| compound | space group | functional | net spin moment [μB per atom] |
|---|---|---|---|
| Fe2Ca2O4BrCl | Cm, No. 8 | GGA-PBEsol | 0.78 |